Simulation summary

| compound | space group | system | method | remark | result |
|---|---|---|---|---|---|
| Mo monomer on Cu(111) with a quarter of the first-layer atoms replaced by Au | - | - | r²SCAN+rVV10 | the added element's arrangement is assumed | nearest-neighbor Cu distance at the saddle point of the minimum-barrier hop 2.42 Å; height h at the TS of the most favorable hop, above the top atom of the clean surface 1.89 Å; q_Bader(TS), lowest-barrier hop 0.55 e; adatom local spin magnetic moment, magnitude, by Hirshfeld analysis at the saddle of the minimum-barrier hop 4.26 Bohr magnetons |
| alpha-quartz SiO2 | P3221 | As on Si's site next to a vacancy of O, net spin 0 μB at charge +1 and 1 μB at charge 0, in a metastable form at charge +1 | HISS | this method missed its lab check | (0/+) thermodynamic transition level above the valence band edge 5.33 eV; (0/+) thermodynamic transition level below the conduction band edge 3.64 eV |
| 5-layer stack of MoS2 in AbA BcB CbC BaB AcA stacking | - | sites lettered from the bottom, anions in capitals | rev-vdW-DF2 | not checked against measurements | interplanar spacing across the van der Waals gap between layers 1 and 2 from the bottom 3.018 Å; interplanar spacing across the van der Waals gap between layers 2 and 3 from the bottom 3.041 Å; interplanar spacing across the van der Waals gap between layers 3 and 4 from the bottom 3.018 Å; interplanar spacing across the van der Waals gap between layers 4 and 5 from the bottom 3.018 Å |
| amorphous Si₃N₄ with 4.3 NH₂ and 4.3 NH per 100 Å² of surface | - | reaction [C5H7O2]* + Hf(MeCp)2Me(OMe) → Me* + [C5H7O2]Hf(MeCp)2(OMe) (Hf(MeCp)2Me(OMe) = methoxo(methyl)bis(methylcyclopentadienyl)hafnium) at a full inhibitor layer of acetylacetone (enol) (bound by Hacac + NH2* → C5H7O2* + NH3; 3.4 per nm²), less one molecule per cell,, 1.16 nm² cell | HSE06-D3(BJ)//r²SCAN+rVV10 | not checked against measurements; its edge-sharing tetrahedra may be unusually reactive; one patch of a glass that a learned potential made; the slab has a lower form | reaction energy to the adsorbed products, relative to the separated reactants -1.56 eV; ΔEr for non-interacting reactants going to non-interacting products -0.48 eV |
| product complex of the gas-phase protolysis Rh(Me-amd)(CO)2 + HI → RhI(CO)2 + HMe-amd | - | singlet; HMe-amd: N,N'-dimethylacetamidine, Me-amd: N,N'-dimethylacetamidinate | PBE0-D3(BJ)//ωB97X-D3(BJ) | not checked against measurements | enthalpy minus the summed enthalpies of the isolated reactants, all at 298 K -170.9 kJ/mol |
| hydrogenated a-SiC containing 42 atom % H (Si₄₀C₄₄H₆₀ supercell) | - | reaction Si-CH3 + H2O → Si-OH + CH4 of one molecule with one Si-CH3 bond, at one 1.89 Å bond picked as typical, with the attacked Si bonded to 4 C, and the leaving C to 3 H and 1 Si at angles of 104°, 109° and 122° to the bond, with the molecule beside it, before it reacts | r²SCAN+rVV10 | the glass is a bond-switching model | distance of the departing carbon atom from the attacked silicon atom 1.89 Å; separation between the Si under attack and the incoming molecule's O 5.03 Å; interatomic distance between the reacting molecule's O and the migrating H 0.97 Å; d(C_leaving–H_transferred) 3.57 Å |
| a shorted capacitor of tetragonal (P4mm) KNbO3 (001) between LaO-ended LaNiO3(001) electrodes | - | 17 cation planes thick, ending in NbO2, cubic perovskite LaNiO3 strained to fit the film, abrupt single-domain model, planes counted from the interface that the polarization points away from | r²SCAN+rVV10 | not checked against measurements | mean Bader charge per cation in cation plane 7 2.84 e; mean Bader charge per cation in cation plane 8 0.83 e; mean Bader charge per cation in cation plane 9 2.83 e; mean Bader charge per cation in cation plane 10 0.83 e; mean Bader charge per cation in cation plane 11 2.82 e; mean Bader charge per cation in cation plane 12 0.83 e |
| nitrogen incorporated in place of oxygen in the amorphous In₂O₃ network | - | at an O site originally bonded to In at 2.12 Å, In at 2.12 Å, In at 2.18 Å, In at 2.25 Å | DD-PBE0 | a learned potential made the glass; not checked against measurements, and a related check on crystals missed; a single hole may be bound too weakly; one site in one model | correlation energy U -0.77 eV |
| the (21-33) twin boundary in WC-type TaN | - | - | r2SCAN meta-GGA | a lower structure may exist | largest interstitial void radius, measured to the nearest nucleus 2.14 Å |
| gaseous Nb(SiH3)F4⁺ | - | doublet, rearranged, cation of: tetrafluoro(silyl)niobium | ωB97X-D3(BJ) | - | niobium–silicon distance 3.799 Å; minimum Nb-F distance 1.821 Å |
| hexagonal Ti | P6₃/mmc | (0001) extrinsic stacking fault | r2SCAN meta-GGA | rough | expansion normal to the fault plane 0.12 Å |
| low-density amorphous structure of InGaZnO₄ at 5.53 grams per cubic centimetre | - | O atom (bonded to 2 Ga and 1 Zn; 2.73 Å from the defect) at interstitial H (charge -1; as H on metal; nearest metals Ga at 1.5 Å, Ga at 2.5 Å, Ga at 2.6 Å, Zn at 3.2 Å and Ga at 3.4 Å) | r2SCAN meta-GGA | not checked against measurements; a learned potential made the glass; usually not the lowest form at this charge; includes a lasting rearrangement of the glass; without the cell's charged background, about 0.2 eV higher per unit of positive charge; with the core hole its sign may differ | O 1s binding energy shift without final-state effects, relative to the O average in the defect-free film -0.04 eV; O 1s binding energy shift without final-state effects, relative to the same atom in the absence of the defect -0.08 eV |